Q: What does rev-vdW-DF2 give for NH2 adsorbed on Ru(10-15) precovered with 8.9 O per nm² (1.35 nm² cell) (remark: the layer rearranges into a higher form than its reference, and a lower one may exist; the search may have missed a lower arrangement of the layer)?
A: The d_min(N–Ru), adsorbate N to surface Ru is 2.08 angstrom and the maximum N–H bond distance in the adsorbate is 1.03 angstrom.